Calculated properties

At the PBE level, LaCo4Ni6Ge2 in P4/nmm shows a formation energy of -0.2 eV per atom.

At the r2SCAN level, TiPtSe4 in P2/m (remark: doubtful: it includes the strain energy of another functional's geometry) shows a formation energy of -0.8 eV per atom.